First-principles data

orthorhombic Sr2Ca5Sn3N2 (Cmmm, No. 65)
functional: DFT-r2SCAN
electric field gradient (EFG) V_zz at strontium nuclei: -16.8 ×10²¹ V/m²
(V_xx − V_yy)/V_zz at the Sr site: 0.01
size of the Sr NMR quadrupolar coupling C_Q: 124 MHz
highest pure quadrupole resonance frequency of strontium: 20.6 MHz
electric field gradient (EFG) V_zz at nitrogen nuclei: 1.38 ×10²¹ V/m²
(V_xx − V_yy)/V_zz at the N site: 0.47